DFT results

Compound & Symmetry & Case & Method & Remark & Result \\
\hline
tetragonal BaIn$_{6}$AlGa & P4mm, #99 & - & MS-B86bl & - & density of states within about 0.4 eV of the Fermi level 0.472 states/eV per atom \\
hexagonal CaLaPt$_{2}$Ni$_{6}$B$_{2}$ & P6/mmm, #191 & - & SG4 & - & density of states within about 0.4 eV of the Fermi level 0.450 states/eV per atom \\
tetragonal Ca$_{2}$MgAg$_{4}$Al$_{3}$ & P$\bar{4}$m2, #115 & point defect Ga$_{\mathrm{Mg}}$, site fraction 1/4 & OFR2 & - & density of states within about 0.4 eV of the Fermi level 0.507 states/eV per atom \\
Ti6ZnBi & Pm-3 & - & r2SCAN & - & density of states within about 0.4 eV of the Fermi level 1.312 states/eV per atom \\
CuAg3In4Te8 & Cm & - & r2SCAN & - & density of states within about 0.4 eV of the Fermi level 0.076 states/eV per atom; energy of mixing from AgInTe2 and CuInTe2 in the Pmn21 structure 1.325 meV/atom \\
tetragonal YSc$_{2}$ZrSb$_{2}$ & I4mm, #107 & point defect V$_{\mathrm{Sb}}^{0}$ (next to 4 Sc, 4 Y and 1 Zr), 30 atoms/cell & r2SCAN & - & density of states within about 0.4 eV of the Fermi level 0.984 states/eV per atom \\
cubic VPd$_{3}$ & Pm$\bar{3}$m, #221 & point defect Bi$_{\mathrm{Pd}}$, site fraction 1/24 & HSE06 & - & density of states within about 0.4 eV of the Fermi level 0.236 states/eV per atom; spin polarisation near the Fermi level 28.51 %; net spin moment of the cell 15.95 μB; largest spin moment on one atom 1.985 μB \\
trigonal Hf$_{2}$TaSe$_{3}$Te$_{3}$ & P3m1, #156 & point defect Ta$_{\mathrm{Hf}}^{0}$ (next to 6 Te), 36 atoms/cell & r2SCAN+D3(BJ) & - & density of states within about 0.4 eV of the Fermi level 0.363 states/eV per atom \\
tetragonal Hf$_{3}$Ge$_{2}$ & P4/mbm, #127 & point defect Co$_{\mathrm{Hf}}$ (6-fold site), with 8.33% cobalt & r2SCAN+SOC & - & density of states within about 0.4 eV of the Fermi level 0.582 states/eV per atom \\
tetragonal Ba$_{2}$AuSb & P4/mmm, #123 & point defect Sr$_{\mathrm{Ba}}$, with 25% strontium & AM05 & - & density of states within about 0.4 eV of the Fermi level 0.353 states/eV per atom \\
trigonal TiCo$_{6}$Si$_{6}$ & P$\bar{3}$1m, #162 & point defect Sb$_{\mathrm{Si}}$ (site 1 of 3), site fraction 1/18 & TM & - & density of states within about 0.4 eV of the Fermi level 0.595 states/eV per atom; spin polarisation near the Fermi level -3.14 %; largest spin moment on one atom 0.288 μB \\
Ra2SrPtO6 & Fm-3m & - & HSE06 & doubtful: the cells may be in different spin or electronic states, so their differences needn't come from the stated change & density of states within about 0.4 eV of the Fermi level 0.624 states/eV per atom \\
Sr2Pt4Ga3Sn & P-4m2 & Pb substituting for Sn, 1 in 4 & HSEsol & - & density of states within about 0.4 eV of the Fermi level 0.401 states/eV per atom \\
CaY2Rh9 & C2/m & neutral C interstitial, 36-atom cell & PBEsol & - & density of states within about 0.4 eV of the Fermi level 0.939 states/eV per atom \\
orthorhombic CuPS & Pnma, #62 & - & MS-PBEl & - & density of states within about 0.4 eV of the Fermi level 0.068 states/eV per atom \\
rhombohedral Zr$_{4}$NbCN$_{4}$ & R$\bar{3}$m, #166 & point defect C$_{\mathrm{N}}^{0}$ (next to 6 Zr), 30 atoms/cell & r2SCAN & - & density of states within about 0.4 eV of the Fermi level 0.297 states/eV per atom \\
Mg3HfPd4 & P4/mmm & - & r2SCAN+rVV10 & - & density of states within about 0.4 eV of the Fermi level 0.461 states/eV per atom \\
trigonal Sn$_{4}$GeSe$_{10}$ & P$\bar{3}$m1, #164 & - & rVV10 & - & density of states within about 0.4 eV of the Fermi level 0.272 states/eV per atom \\
silver manganese aluminum sulfide (Ag2MnAlS4) & C2, No. 5 & - & PBEsol & - & density of states within about 0.4 eV of the Fermi level 0.320 states/eV per atom; spin polarisation near the Fermi level 97.98 %; largest spin moment on one atom 3.467 μB \\
rhombohedral Ti$_{5}$Ta$_{3}$C$_{4}$ & R3m, #160 & - & PBEsol & - & density of states within about 0.4 eV of the Fermi level 0.649 states/eV per atom \\
Ti3ZnN & Cmcm & C substituting for N, 1 in 6 & r2SCAN & - & density of states within about 0.4 eV of the Fermi level 0.655 states/eV per atom \\
hexagonal LaPt$_{2}$Al$_{3}$ & P6/mmm, #191 & point defect V$_{\mathrm{Pt}}^{0}$, 36 atoms/cell & HSE06 & - & density of states within about 0.4 eV of the Fermi level 0.419 states/eV per atom \\
tetragonal Mg$_{2}$Sc$_{3}$Cu & P4/mmm, #123 & point defect Pb$_{\mathrm{Mg}}$, site fraction 1/8 & HSE06 & - & density of states within about 0.4 eV of the Fermi level 0.566 states/eV per atom \\
orthorhombic Ta$_{3}$NbV$_{6}$Si$_{6}$ & Amm2, #38 & point defect Pb$_{\mathrm{V}}$ (14-fold site), with 16.7% lead & r2SCAN & - & density of states within about 0.4 eV of the Fermi level 0.659 states/eV per atom \\
tetragonal La$_{2}$RhNi$_{3}$Si$_{4}$ & P$\bar{4}$m2, #115 & point defect O$_{\mathrm{i}}^{0}$, 30 atoms/cell & GAM & - & density of states within about 0.4 eV of the Fermi level 0.576 states/eV per atom \\
Rh2Cd5 & Pbam & neutral Ar interstitial, 28-atom cell & rev-vdW-DF2 & - & density of states within about 0.4 eV of the Fermi level 0.383 states/eV per atom \\
tetragonal Ca$_{3}$Ni$_{2}$O$_{6}$ & I4/mmm, #139 & - & r2SCAN & - & density of states within about 0.4 eV of the Fermi level 0.284 states/eV per atom; spin polarisation near the Fermi level 49.04 %; largest spin moment on one atom 0.825 μB \\
hexagonal Fe$_{3}$GaSi$_{2}$ & P6/mmm, #191 & point defect Co$_{\mathrm{Fe}}$, with 11.1% cobalt & r2SCAN & - & density of states within about 0.4 eV of the Fermi level 0.482 states/eV per atom; spin polarisation near the Fermi level -42.80 %; net spin moment of the cell 12.51 μB; largest spin moment on one atom 1.863 μB \\
RhPt3 & P4/mmm & Pd substituting for Pt (site 1 of 2), under +2.4% of biaxial strain in the (001) plane, 1 in 24 & rev-vdW-DF2 & - & density of states within about 0.4 eV of the Fermi level 1.581 states/eV per atom \\
MgIn2Ga9 & P4/mmm & neutral In-on-Ga antisite (site 1 of 4), 24-atom cell & HSE12s & - & density of states within about 0.4 eV of the Fermi level 0.370 states/eV per atom \\
tetragonal BaLa$_{5}$S$_{8}$ & I$\bar{4}$, #82 & point defect Ba$_{\mathrm{La}}^{0}$ (site 1 of 2), 28 atoms/cell & MS1 & - & density of states within about 0.4 eV of the Fermi level 0.536 states/eV per atom \\
cubic tungsten & Pm$\bar{3}$n, #223 & point defect Sn$_{\mathrm{W}}$ (14-fold site), site fraction 1/32 & r2SCAN & - & density of states within about 0.4 eV of the Fermi level 0.426 states/eV per atom \\